DFT results

Task: estimate the DFT-HSE06 result for an H at an O vacancy site in amorphous In Ga oxide with In and Ga in the atomic ratio 1:2 (mean over 4 sites with 2 In + 1 Ga around the site) (remark: a learned potential made the glass; not checked against measurements).
Answer: reaction energy per H for filling the vacancy from H$_{2}$ gas (negative = favorable), charge state 0 when empty and +1 when filled, Fermi level at the CBM 0.03 eV and reaction energy per H for filling the vacancy from H$_{2}$ gas (negative = favorable), charge state +2 when empty and +1 when filled, Fermi level at the CBM -0.98 eV

Task: estimate the HISS result for a V_O+2H complex in a-InGaZnO (In:Ga:Zn = 3:2:1) (mean over sites) (remark: a learned potential made the glass; not checked against measurements).
Answer: reaction energy per H for filling the vacancy from H$_{2}$ gas (negative = favorable), charge state 0 when empty and 0 when filled, Fermi level at the CBM 0.02 eV and reaction energy per H for filling the vacancy from H$_{2}$ gas (negative = favorable), charge state +2 when empty and 0 when filled, Fermi level at the CBM -0.20 eV